- uncovered (111) face of copper, surface Cu atom (bonded to 9 Cu, and to F of the adsorbate; level with the adsorbate-free surface's top heavy atom; one of 3 alike) beside intact adsorbed MoF6, coverage 1.14 per nm²: r2SCAN+rVV10 smallest bonded Cu–Cu distance 2.50 Å, maximum Cu–Cu bond length 2.58 Å, distance from surface Cu to the bonded F atom of the adsorbate 2.07 Å